## S substituting for Al at the metastable form of the coincidence interface of IrAl(110) with O-terminated α-quartz SiO2(0001), areal solute density 1/1.27 nm⁻², commensurate 10:6 surface cells, θ = 0°, ε(SiO2) = 1.4%, -0.6%
DFT-r2SCAN results
remark: not checked against measurements; an idealized interface, with no sites tried inside the SiO2; the partner has distorted; the clean interface may be only metastable; the host has moments that may be an artifact; the conductor would break within itself first; the fracture surfaces are metastable; the bare oxygen-rich face may have a lower form
free-surface segregation energy from a substitutional site in bulk IrAl (negative if bound) (solute on the IrAl fracture surface): -6.27 eV